Calculated properties

Q: What does hybrid DFT (HSE06) give for SnBa$_{2}$ (Pnma, #62) (+4.5% uniaxial strain along [001])?
A: The computed band gap is 0.4 eV.

Task: estimate the WC result for HfCaO$_{2}$F$_{2}$ (R3m, #160) (on the lattice of CaTiO2F2).
Answer: computed band gap 4.6 eV

Measurements on unstrained SnSe2 (phase not stated) find a band gap of 1.0 eV (single crystal, indirect, forbidden transitions, optical absorption).
Task: estimate the DFT (r2SCAN) result for SnSe$_{2}$ (stannic selenide) (I$\bar{4}$2d, #122) (on the lattice of SnS2).
Answer: computed band gap 1.6 eV

Task: estimate the DFT (r2SCAN) result for HfWO5 (I4mm).
Answer: computed band gap 1.9 eV

Task: estimate the DFT (PBE) result for AlBAs$_{2}$ (Cm, #8) (+1.5% biaxial strain in the (001) plane).
Answer: computed band gap 0.0 eV

Task: estimate the DFT (PBEsol) result for Cu$_{3}$TaTi$_{2}$ (P3m1, #156).
Answer: computed band gap 0.0 eV

Task: estimate the AM05 result for Li$_{3}$As (trilithium arsenide) (P6$_{3}$/mmc, #194).
Answer: computed band gap 0.5 eV

Q: What does HSE06@PBE give for a freestanding sheet of ordered BiBr$_{1.5}$I$_{1.5}$ (+4.8% uniaxial strain in its plane, at right angles to a shortest lattice vector, other dimensions held)?
A: The computed band gap is 3.3 eV.